Calculations on tetragonal GdRu2Ge2 (space group I4/mmm, tetragonal) (biaxially strained by +1% in the (001) plane, cell otherwise fixed) with r2SCAN+rVV10 yield a calculated band-gap energy of 0.00 eV.